DFT results

r2SCAN molecular dynamics gives the recoil ejection of Mo from the surface of N/Mo(100) at a coverage of 7.6 atoms/nm² (0 K, 0.79 nm² cell, one trajectory: Mo kicked outward along the normal with 7.991 eV, 9 Mo-Mo and 4 Mo-N bonds to the surface, 0.35 Å below the topmost atom) a force pulling the Mo atom back toward the surface at 155.66 fs of 0.43 eV/Å and a force pulling the Mo atom back toward the surface at 197.76 fs of 0.24 eV/Å.